{"formula": "aqueous conversion of [WOCl(OH)3(H2O)]⁻ (distorted octahedral, doublet) to [WOCl(OH)3]⁻ (trigonal bipyramidal, doublet)", "case": "balanced by liquid water", "xc": "PBE0-D3(BJ)/SMD//B3LYP-D4 with no outer waters", "remark": "not checked against measurements", "ΔG° at 25 °C [kJ/mol]": -14.5}
{"formula": "reaction between surface-bound AlCl and H that leaves Al and HCl adsorbed on the (100) plane of rhodium", "xc": "harmonic transition-state theory on r²SCAN+rVV10//rev-vdW-DF2", "remark": "the same calculation in rev-vdW-DF2 missed its lab check on barriers; freeing the products takes more than this barrier; only an estimate, as no saddle converged; a reactant or product has no intact minimum", "log₁₀(k_1/s⁻¹), forward step, per site with θ = 1 for each adsorbed reactant, T = 200 °C": -8.9, "log₁₀(k_1/s⁻¹), forward step, per site with θ = 1 for each adsorbed reactant, T = 300 °C": -5.1, "log₁₀(k_1/s⁻¹), forward step, per site with θ = 1 for each adsorbed reactant, T = 400 °C": -2.4}
{"formula": "amorphous Ga-Zn oxide (Ga:Zn = 1:2)", "case": "O atom (bonded to 1 Ga and 3 Zn; 3.80 Å from the defect) at interstitial H (charge -1; as a hydroxyl; nearest metals Zn at 2.3 Å, Zn at 2.4 Å, Zn at 2.4 Å, Zn at 2.7 Å and Ga at 2.9 Å)", "xc": "LAK on r²SCAN geometries", "remark": "such values missed their lab check; a learned potential made the glass; it may ionize in a larger cell; metals trap two of the electrons, and in HSE06 such forms are almost never as stable as charge +1; includes a lasting rearrangement of the glass", "¹⁷O quadrupole coupling C_Q (eQV_zz/h) [MHz]": 5.15}
{"formula": "Si0.5Ge0.5(001)/SiO2 interface with Si0.5Ge0.5 pseudomorphically strained to Si", "case": "Si dangling bond (backed by two Si and one Ge, a model of the Pb1 centre) near the interface, 1.0 Å into the Si0.5Ge0.5 from interface 1, total charge 0, reaction: Si• + HF → Si-F + H", "xc": "r²SCAN + transition-state theory with a kT/h prefactor", "remark": "one path at one site in one model; a route with other bond changes is lower; the released atom ends up bonded, not free; not checked against measurements", "log10(k_forward [s⁻¹]), ZPE included, at 125 °C": -6.7, "log10(k_forward [s⁻¹]), ZPE included, at 400 °C": 1.5, "log10(k_rev/s⁻¹) with zero-point energy correction at 125 °C": -5.2, "log10(k_rev/s⁻¹) with zero-point energy correction at 400 °C": 2.4}
{"formula": "wurtzite aluminum nitride", "case": "lithium–sulfur defect pair (Li_{Al}–S_{N}), charge +1, spin 1, about Cs symmetry, nucleus: N with 4 Al at 1.88 to 1.90 Å, 2.91 Å from the atom with the most spin, mean of 2 alike", "xc": "r²SCAN on HSE06 geometries", "¹⁴N quadrupole coupling constant e²qQ/h [MHz]": 0.16, "atomic spin population (Voronoi partitioning) [electrons]": 0.048}
{"formula": "OsAl", "sg": "Pm-3m", "case": "Ni migration by the vacancy mechanism, on Os's site, paired with a vacancy of Os", "xc": "r2SCAN", "remark": "this method missed its lab check; an upper bound", "activation energy of diffusion at a fixed vacancy concentration [eV]": 2.87}
{"formula": "gas-phase dissociative attachment (e + V(NCO)4 → NCO + V(NCO)3⁻)", "xc": "r²SCAN-D4//ωB97X-D3(BJ)", "remark": "not checked against measurements", "thermochemical threshold at 0 K [eV]": 0.97}
{"formula": "amorphous SiO2 with 1.4 free OH per nm²", "case": "reaction Si(hfac)2* + Hhfac(g) → Si(hfac)3* + H* (on O) at a top Si atom (originally bonded to 4 O), 1.45 nm² cell", "xc": "HSE06-D3(BJ)//r²SCAN+rVV10", "remark": "not checked against measurements; a state is an ion pair, not a neutral adsorbed molecule; a state may be metastable; another Si also takes a fifth neighbour, which the equation doesn't show; crowded by its periodic images; one patch of a glass that a learned potential made; the site is in a strained three-membered ring; the surface is metastable, as it has a lower form", "ligand-uptake reaction energy [eV]": -0.56}
{"formula": "interstitial H near the interface of Si3N4 with Al0.25Ga0.75N of either polarity", "case": "0.1 Å into the amorphous Si3N4 from interface 2, the N face, (000-1), of Al0.25Ga0.75N against Si3N4, bonded to 1 N at charge +1, bonded to 1 Si at charge -1", "xc": "HISS", "remark": "one site in one model; the H stays a proton, with its electrons on the stack's own atoms; the same calculation in HSE06 missed its lab check", "effective electron correlation energy, U_eff, of the defect in charge state 0 [eV]": -1.08}
{"formula": "monoclinic HfO2", "sg": "P21/c", "case": "Ba on Hf's site next to interstitial F, charge -1, on the O site with 3 Hf at 2.04 to 2.14 Å, atom: Ba with 7 O at 2.41 to 2.70 Å and 1 F at 2.42 Å, part of the defect", "xc": "HSE06 ΔSCF on r²SCAN geometries", "remark": "such values missed their lab check, which had only other elements", "Ba 3d core-level shift with respect to Ba_Hf in the -2 charge state [eV]": 0.48}
{"formula": "H_Pd defect 4.5 Å below the Pd(111) surface", "case": "H sits at the side of the vacancy, whose formation is included", "xc": "RPBE on rescaled rev-vdW-DF2 geometries", "remark": "the same calculation in rev-vdW-DF2 missed its lab check on pure metals", "defect formation energy of substitutional H at Pd site, referenced to gaseous ½ H2 and elemental solid Pd [eV]": 0.88}
{"formula": "Ge(110), with one H on each top Ge atom, after replacing 2.2 H per nm² by Br", "case": "removal of one surface atom as GeBr(g), 1.36 nm² cell", "xc": "r²SCAN+rVV10", "remark": "not checked against measurements; an upper bound", "removal energy at the easiest site found, with any ligands taken from the surface [eV]": 4.62}
{"formula": "V_O near the SiO2/Si(110) interface", "case": "5.0 Å into the amorphous SiO2 from interface 1, total charge 0, reaction: Si-Si + a free H atom → Si• + H-Si, or a bridge of H", "xc": "RPBE", "remark": "one path at one site in one model; not checked against measurements", "forward energy barrier [eV]": 0.64, "E_TS − E_FS [eV]": 2.02, "ΔE = E_final − E_initial [eV]": -1.38}
{"formula": "TiN(001)/amorphous SiO2/TiN(001) with an excess of 1.7 O atoms nm⁻²", "case": "Ti atom (bonded to 1 O at 1.92 Å and 4 N at 1.99 to 2.33 Å; 2.3 Å from the defect's centre; 0.3 Å outside the electrode's outer plane) at an N vacancy (in the electrode's outer plane) in a stack", "xc": "LAK ΔSCF on r²SCAN geometries", "remark": "atoms' shifts narrowly missed their lab check; one small model of the interface", "change in the same atom's Ti 2p binding energy on introducing the defect [eV]": -0.23}
{"formula": "beryllium selenide", "sg": "F-43m, No. 216", "case": "in shear on (111) along [1-10], other stresses relaxed", "xc": "r2SCAN", "bond distance r_Be–Se (bond with the largest elongation, shear strain 17.5%) [Å]": 2.274, "bond distance r_Be–Se (bond with the largest elongation, shear strain 21%) [Å]": 2.289, "bond distance r_Be–Se (bond with the largest elongation, shear strain 24.5%) [Å]": 2.306, "bond distance r_Be–Se (bond with the largest elongation, shear strain 28%) [Å]": 2.327, "bond distance r_Be–Se (bond with the largest elongation, shear strain 31.5%) [Å]": 2.351, "bond distance r_Be–Se (bond with the largest elongation, shear strain 35%) [Å]": 2.383}
{"formula": "amorphous La2Si2O7", "case": "one H2 molecule", "xc": "transition-state theory on r²SCAN on r²SCAN+rVV10 geometries", "remark": "not checked against measurements; a learned potential made the glass; uncertain by an order of magnitude or more; a real film may be far more permeable; in some cells a lower path may be missing, or the barrier is only a lower bound for its path, or a structure isn't fully relaxed, or the top is approximate, as no saddle converged", "log10 permeability in mol/(m s Pa) at 25 °C (dilute-gas limit, median of 5 cells)": -33.4, "log10 permeability in mol/(m s Pa) at 200 °C (dilute-gas limit, median of 5 cells)": -25.9, "log10 permeability in mol/(m s Pa) at 400 °C (dilute-gas limit, median of 5 cells)": -22.1, "log10 permeability in mol/(m s Pa) at 900 °C (dilute-gas limit, median of 5 cells)": -18.2}